Simulation summary

Compound; Symmetry; Method; Lowest ω_opt(Γ) (< 0 if imaginary) [cm⁻¹]
HfSnTe4; P3m1; rVV10; 14.81